1. PbSi7C2Ge6 (Imm2): PBEsol elastic Debye temperature 326.0 K